{"formula": "Bi2TeS2", "sg": "R3m", "xc": "DFT (r2SCAN)", "VB1–VB2 splitting at the VBM [eV]": 0.61}
{"formula": "Bi2O2Se", "sg": "I4/mmm", "xc": "DFT (r2SCAN)", "VB1–VB2 splitting at the VBM [eV]": 0.19}
{"formula": "BiCo8O4(PO4)3F4", "sg": "P1", "xc": "r2SCAN+U", "VB1–VB2 splitting at the VBM [eV]": 0.14, "smallest separation ΔE_min to the next band for near-edge hole states [eV]": 0.08, "absolute VBM offset between spin channels [eV]": 0.01}
{"formula": "MgGeP2", "sg": "I-42d", "xc": "DFT (r2SCAN)", "VB1–VB2 splitting at the VBM [eV]": 0.23}
{"formula": "Mg3ZnO4", "sg": "Pm-3m", "xc": "a calculation of effective masses (r2SCAN on HSE06's structure, without spin-orbit coupling)", "VB1–VB2 splitting at the VBM [eV]": 1.85}
{"formula": "Mg2GaSbN4", "sg": "Pmn21", "xc": "a calculation of effective masses (r2SCAN on HSE06's structure, without spin-orbit coupling)", "VB1–VB2 splitting at the VBM [eV]": 0.03}
{"formula": "Ge3TeSe2", "sg": "P3m1", "xc": "DFT (r2SCAN)", "VB1–VB2 splitting at the VBM [eV]": 2.13}
{"formula": "Ba2HfO4", "sg": "I4/mmm", "xc": "a calculation of effective masses (r2SCAN on HSE06's structure, without spin-orbit coupling)", "VB1–VB2 splitting at the VBM [eV]": 0.53}
{"formula": "CsTlO2", "sg": "R-3m", "xc": "DFT (r2SCAN)", "VB1–VB2 splitting at the VBM [eV]": 0.17}
{"formula": "In4Sb2Se9", "sg": "P21/m", "xc": "a calculation of effective masses (r2SCAN on HSE06+D3's structure, without spin-orbit coupling)", "VB1–VB2 splitting at the VBM [eV]": 0.15}
{"formula": "Zn2MgSe3", "sg": "Cc", "xc": "a calculation of effective masses (r2SCAN on HSE06's structure, without spin-orbit coupling)", "VB1–VB2 splitting at the VBM [eV]": 0.01}
{"formula": "Lu3LaS6", "sg": "P21/m", "xc": "a calculation of effective masses (r2SCAN on HSE06's structure, without spin-orbit coupling)", "VB1–VB2 splitting at the VBM [eV]": 0.46}
{"formula": "cubic TiPbO3", "sg": "Pm-3m", "xc": "DFT (r2SCAN)", "VB1–VB2 splitting at the VBM [eV]": 1.13}
{"formula": "In4Sb2S9", "sg": "P21/m", "xc": "a calculation of effective masses (r2SCAN on HSE06+D3's structure, without spin-orbit coupling)", "VB1–VB2 splitting at the VBM [eV]": 0.08}
{"formula": "BaRbPS4", "sg": "Pnma", "xc": "a calculation of effective masses (r2SCAN on HSE06's structure, without spin-orbit coupling)", "VB1–VB2 splitting at the VBM [eV]": 0.06}
{"formula": "Ga4CaO7", "sg": "C2/c", "xc": "DFT (r2SCAN)", "VB1–VB2 splitting at the VBM [eV]": 0.31, "smallest separation ΔE_min to the next band for near-edge hole states [eV]": 0.23, "absolute VBM offset between spin channels [eV]": 0.00}